DFT results

TlScSSe (space group P-6m2, hexagonal); DFT-PBEsol; formation energy per atom: -1.3 eV atom⁻¹
MgZrO3 (space group R-3c); TM; formation energy per atom: -3.1 eV atom⁻¹
Al4NAs2Bi (space group I-4, tetragonal); MS-PBEl (remark: doubtful: it includes the strain energy of another functional's geometry); formation energy per atom: -0.4 eV atom⁻¹
cesium potassium calcium antimonide CsKCa2Sb2 (space group P4mm, tetragonal); SCAN (remark: doubtful: it includes the strain energy of another functional's geometry); formation energy per atom: -0.9 eV atom⁻¹
W2MoPt (space group P4/mmm); DFT (LDA); formation energy per atom: -0.1 eV atom⁻¹
tantalum nickel arsenide TaNi2As2 (space group P-3m1, trigonal); DFT-r2SCAN; formation energy per atom: -0.3 eV atom⁻¹
Mg2Ir3Sb (space group P-3m1); r²SCAN+SOC; formation energy per atom: -0.3 eV atom⁻¹
BaCaZn2Si2 (space group P-3m1); DFT-r2SCAN; formation energy per atom: -0.5 eV atom⁻¹
intermetallic Zr2TiNi (space group P4/mmm, tetragonal); SOGGA; formation energy per atom: -0.2 eV atom⁻¹
intermetallic MnInAl2 (space group I4/mmm, tetragonal); DFT-HSE06 (remark: doubtful); formation energy per atom: 0.0 eV atom⁻¹
Sc4Ge2Br3Cl (space group Cm, monoclinic); TM (remark: doubtful: it includes the strain energy of another functional's geometry); formation energy per atom: -1.5 eV atom⁻¹
ordered Ge0.625Si0.375 (space group Cm, monoclinic); optB88-vdW (remark: doubtful: it includes the strain energy of another functional's geometry); formation energy per atom: 0.0 eV atom⁻¹
Zn2GeSeS3 (space group Cm, monoclinic); DFT-HSE06; formation energy per atom: -0.7 eV atom⁻¹
SrPb4S5 (space group Immm); DFT-r2SCAN; formation energy per atom: -1.1 eV atom⁻¹
vanadium rhenium copper arsenide V2ReCuAs2 (space group Imma, orthorhombic); DFT-HSE06; formation energy per atom: -0.3 eV atom⁻¹
MgCd2S2Te (space group Imm2, orthorhombic); DFT (LDA); formation energy per atom: -0.8 eV atom⁻¹